Simulation summary

| Formula | Symmetry | System | Method | Remark | Surface energy per unit area [J/m^2] |
|---|---|---|---|---|---|
| Ba4Au3 | R-3m | (0001)-oriented surface, 9.1 Å slab | hybrid DFT (HSE06) | doubtful: it includes the strain energy of another functional's geometry | 0.29 |
| Rb2NaZrOF5 | I4mm | (100)-oriented surface, 9.2 Å slab | SevenNet-l3i5+D3(BJ) (machine-learned potential) | - | 0.47 |
| RbIrPoO6 | P312 | (11-20)-oriented surface, 5.5 Å slab | mBEEF | doubtful: it includes the strain energy of another functional's geometry | 0.36 |
| HfTi3Mn2 | P4/mmm | (101)-oriented surface, 11.4 Å slab | DFT (PBEsol) | - | 2.27 |
| SrFeO6I | P312 | (11-20) surface, 10.4 Å film | hybrid DFT (HSE06) | not the ground state; doubtful: two programs disagree under PBEsol | 1.32 |
| Mg4NiAu2 | R-3m | (10-10)-oriented surface, 5.2 Å slab | vdW-DF-cx | doubtful: it includes the strain energy of another functional's geometry | 1.43 |
| HfTi4MoN6 | C2/m | (100)-oriented surface, 13.6 Å slab | DFT (PBEsol) | - | 2.69 |
| CaO2 (calcium peroxide) | Immm | (001)-oriented surface, 9.1 Å slab | PET-OMat-S (machine-learned potential) | - | 0.69 |
| CdGa2SnO6 | C2/c | (001) surface, 5.5 Å film | hybrid DFT (HSE06) | - | 0.73 |
| Ir4CoAl5 | P4/mmm | (110) surface, 8.4 Å film | PET-OMat-S (machine-learned potential) | - | 1.92 |
| BaIrPdIn2 | P4/nmm | (100)-oriented surface, 9.3 Å slab | r²SCAN+SOC | doubtful: it includes the strain energy of another functional's geometry | 0.82 |
| Y2IrIn | P4/mmm | (110) surface, 4.9 Å film | r²SCAN+SOC | doubtful: it includes the strain energy of another functional's geometry | 1.00 |